Calculated properties

Task: estimate the ωB97X-D3(BJ) result for the gas-phase oxidative addition Ni(CO)3 + HCl → NiHCl(CO)3.
Answer: Hirshfeld charge on the Ni in the first reactant -0.04 e, Cl-H distance (reacting bond in the second reactant) 1.28 Å, Cl-H Mayer bond order (reacting bond in the second reactant) 0.99 and Hirshfeld charge on the Cl in the second reactant -0.13 e